| Crystal | Symmetry | System | Theory | Remark | Result |
|---|---|---|---|---|---|
| HfZrO4 | Pc | La on Zr's site next to interstitial H, polar orthorhombic phase, Hf and Zr in alternate (001) planes, charge -1, spin 1/2, about C1 symmetry, nucleus: O with 2 Hf at 2.13 to 2.19 Å and 2 Zr at 2.14 to 2.18 Å, 2.18 Å from the atom with the most spin | r2SCAN on HSE06 geometries | this charge is never the stable one | ¹⁷O quadrupolar coupling constant C$_Q$ -0.98 MHz; net spin within the atom's Voronoi cell 0.074 electrons |
| gas-phase dissociative ionization e⁻ + AsMe2(NiPr2) → AsMe(NiPr2)⁺ + CH3 + 2 e⁻ | - | - | r2SCAN-D4//ωB97X-D3(BJ) | not checked against measurements | reaction threshold energy from thermochemistry at 0 K 8.44 eV |